First-principles data

At the DFT-HSE06 level, a pair made of Te on the P site and Si on the Ga site (TeP–SiGa) in zinc-blende gallium phosphide (charge +1, spin 1/2, about C3v symmetry, nucleus: P with 4 Ga at 2.36 to 2.37 Å, 5.88 Å from the atom with the most spin, mean of 6 alike) (remark: this charge is never the stable one; rough, as it's sensitive to the k-mesh; the isotropic part lacks core polarization) shows a ³¹P isotropic hyperfine interaction a_iso of 16.2 MHz and a dipolar ³¹P hyperfine coupling T (A∥ = A_iso + 2T) of 0.99 MHz.